Calculated properties

SrSbO3 (#12) / DFT-r2SCAN / E_onset (α = 10 μm⁻¹): 2.184 eV / optical reflectivity at a wavelength of 589 nm: 27.81 % / real part of the complex refractive index at 589 nm: 3.215 / imaginary part of the refractive index at 589 nm: 0.221 / real part of the complex refractive index at 193 nm: 2.259 / imaginary part of the refractive index at 193 nm: 0.742
Fe8Ag (#139) / DFT-r2SCAN / magnetic moment: 2.38 μ_B/atom
C7H5P (#7), +0.5% strain applied along the [010] axis / DFT-r2SCAN (remark: doubtful: the cell may not be fully relaxed) / harmonic average of the effective mass of holes over crystal directions: 3.195 m0
Hf4RuAlC2 (#187) / SCAN / average DOS within approximately ±0.2 eV of the Fermi level: 0.520 states/eV per atom
Sc2AgMg (#63) / PET-OMat-S (machine-learned potential) / mean atomic volume: 21.5 Å³/atom
InB3N4 (#38) / DFT-HSE06 / computed electronic band gap: 1.94 eV
YPd5Al4 (#123) / PET-OMat-S (machine-learned potential) / bulk elastic modulus: 127 GPa
Zr2CoAu3 (#99) / mBEEF / magnetic moment: 0.12 μ_B/atom